Simulation summary

Calculations on TaWMo2N4 (P3m1) (+1% uniaxial deformation along [0001]) with PBEsol yield a lattice parameter a of 2.843 Å, a c of 23.09 Å, a calculated density of 12.59 g/cm^3, a mean nearest-neighbour (NN) spacing of 2.179 Å, a shortest bond length from Mo to its first coordination sphere of 2.160 Å and a maximum first-shell Mo–neighbour separation r_max of 2.196 Å.
Calculations on Sr2ScTaO6 (P4/mmm) with PBE yield a formation energy from the elements of -3.15 eV per atom.